Calculated properties

Crystal & Space group & System & Functional & Remark & Result \\
\hline
TlIn$_3$Ga$_4$C$_6$ & Pm & - & r²SCAN & doubtful: the cell and its end members may not have kept one structure & excess enthalpy over a mechanical mixture of Pm In$_3$Ga$_5$C$_6$ and Pm Tl$_5$In$_3$C$_6$ 20.32 meV/atom \\
Ag2TeI4 & I4/m & (101) surface, 11.0 Å film & LDA & doubtful: it includes the strain energy of another functional's geometry & surface energy 0.16 J/m2 \\